Task: estimate the HSE06 hybrid DFT result for Cs5HBr3F (Cm, #8) (remark: doubtful: it includes the strain energy of another functional's geometry).
Answer: energy of mixing from Cs5HF4 and Cs5HBr4 in the C2/m structure 27.53 meV/atom

Task: estimate the AM05 result for Cs5HBr2F2 (C2/m, #12) (remark: doubtful: it includes the strain energy of another functional's geometry).
Answer: energy of mixing from Cs5HF4 and Cs5HBr4 in the C2/m structure 40.17 meV/atom